With PBE0-1/3, we obtain for ZrSrO<sub>2</sub>S in P4mm, no. 99 a calculated band gap of 5.5 eV.